rhombohedral BaTiO3 (space group R3m), Ru on Ti's site; r2SCAN meta-GGA; Ru–O nearest-neighbour bond length for charge -2: 2.09 Å; off-center distance of the Ru dopant, charge state -2: 0.13 Å